formula  space group  method  computed bandgap [eV]  measured
Ag2O  Fd-3m  HSE06  2.16  Ag2O (Pn-3m): band gap = 1.46 eV (p-type)
CaPdO2  P4/mmm  HSE06  0.00  -
PbLu6Bi9Te24  R3m  r²SCAN+rVV10  0.00  -
ordered W0.5Mo0.5O3  P21/m  r²SCAN+U+rVV10  1.87  -
Sr2BiSbO6  P21/c  HSE06  3.19  -
Ti16Ge8O47Se  Pm  HSE06  3.65  -
CaNb2Se4  Pbcm  HSE06  1.02  -
SrNbO3  C2221  r2SCAN  0.26  -
TlAg6Cu6Al11S24  P1  r²SCANh  1.07  -
V2Mo2O11  P1  HSE06  2.67  -
ordered Ge0.125Si0.875C  P63mc  HSE06  3.06  -
Ca4HfO6  R-3c  HSE06  5.41  -
Ba2Sb2O5  P21/m  HSE06  3.20  -
Ba8O(O2)7  C2/m  HSE06  3.84  -
AlBN2  Pna21  r2SCAN  5.62  -
Rb2BaO2  P-3m1  HSE06  2.41  -
ZnSeO3  Pbca  DD-r²SCANH with spin-orbit coupling  7.12  -
Co4NiPt4  C2/m  r2SCAN  0.00  -
LiTcO4  F-43m  HSEsol  5.31  -
ZrSeS  P-3m1  HSE06  0.97  band gap = 1.46 eV (single crystal, n-type, approximate)
Gd2LuTiO5N  Cmc21  HSE06  4.25  -
Ga3SnRu4(BO3)8  P-1  r2SCAN  0.00  -
Cd5Ga6O14  Cmc21  HSE06  2.77  -
RbBaCuSnSe4  I-4  HSE06  1.60  -